orthorhombic MoCu2B4 in Immm, uniaxially strained by +0.75% along [010] by PET-OMat-S (machine-learned potential) -> energy relative to the unstrained cell 0.386 meV/atom, uniaxial stress, positive in tension 1.800 GPa
O3-NaCoO2, uniaxial strain ∥ [1-100]: +1%, transverse dimensions constant by DFT (PBEsol) -> energy relative to the unstrained cell 0.832 meV/atom, uniaxial stress, positive in tension 3.258 GPa
tetragonal Hf3ZrO8 in P-4m2, -3% (110) biaxial strain, out-of-plane dimension fixed by DFT (PBEsol) -> energy relative to the unstrained cell 34.39 meV/atom, mean in-plane stress, positive in tension -17.87 GPa
Mg3Pd4Ga2 in P-3m1, +1.2% biaxial strain in the (0001) plane by r²SCAN+SOC (remark: doubtful) -> energy relative to the unstrained cell 3.289 meV/atom
tetragonal W6PtRh in P4/mmm, uniaxially strained by +2% along [001] by PET-OMat-S (machine-learned potential) -> energy relative to the unstrained cell 2.127 meV/atom, uniaxial stress, positive in tension 2.294 GPa
zinc-blende SiGe in F-43m, -3.6% uniaxial strain along [001], other dimensions held by DFT (LDA) -> energy relative to the unstrained cell 12.46 meV/atom, uniaxial stress, positive in tension -5.298 GPa
rhombohedral In4PSb3 in R3m, uniaxially strained by -1.5% along [0001] by PET-OMat-S (machine-learned potential) -> energy relative to the unstrained cell 1.846 meV/atom, uniaxial stress, positive in tension -1.128 GPa
trigonal Ti3Si5C8 in P3m1, +2% (11-20) biaxial strain, out-of-plane dimension fixed by DFT (PBEsol) -> energy relative to the unstrained cell 12.18 meV/atom, mean in-plane stress, positive in tension 8.847 GPa
monoclinic Zr2N2O in C2/m, +2% equibiaxial strain in (100) by MACE-MPA-0 (machine-learned potential) -> energy relative to the unstrained cell 9.310 meV/atom, mean in-plane stress, positive in tension 5.578 GPa
3C-SiC in F-43m, +2% biaxial strain in the (111) plane, other dimensions held by MEAM (force field) -> energy relative to the unstrained cell 13.67 meV/atom, mean in-plane stress, positive in tension 10.15 GPa
WO3 in P-421m, -2.4% uniaxial strain along [001], other dimensions held by PET-OMat-S (machine-learned potential) (remark: doubtful) -> energy relative to the unstrained cell 15.59 meV/atom, uniaxial stress, positive in tension -14.47 GPa
orthorhombic URe2 in Cmcm, +3% (001) biaxial strain, out-of-plane dimension fixed by MACE-MPA-0 (machine-learned potential) -> energy relative to the unstrained cell 49.45 meV/atom, mean in-plane stress, positive in tension 13.44 GPa
IrCu4Ag in P3m1, +3% uniaxial strain along [11-20] by hybrid DFT (HSE06) -> energy relative to the unstrained cell 6.337 meV/atom, uniaxial stress, positive in tension 5.070 GPa
TiPt2Al in P4/mmm, -2% biaxial strain in the (001) plane by SCAN (remark: doubtful) -> energy relative to the unstrained cell 7.374 meV/atom
orthorhombic In2Au4BiSb in Amm2, uniaxially strained by +0.8% along [010] by DFT (r2SCAN) (remark: doubtful) -> energy relative to the unstrained cell 0.243 meV/atom
3R-ScCuO2, +1.5% equibiaxial strain in (0001) by CHGNet 0.3.0 (machine-learned potential) -> energy relative to the unstrained cell 3.308 meV/atom, mean in-plane stress, positive in tension 2.660 GPa